Computed values

Cleavage through a sheet of Si on Fe sites in the (100) plane of Fe (space group Im-3m) (3.22 Si per nm² or 1 per 4 primitive cells of the plane, neutral cell, cut between atomic planes 1.39 Å apart) was studied in RPBE on rescaled PBEsol geometries (remark: not checked against measurements), where its change in the rigid work of separation per Si atom (from the pure crystal's) equals -0.34 eV, its peak traction (in rigid separation, estimated at PBEsol's peak opening) equals 29.6 GPa and its relative change in the peak traction (from the pure crystal's, estimated at PBEsol's peak opening) equals -2.0 %.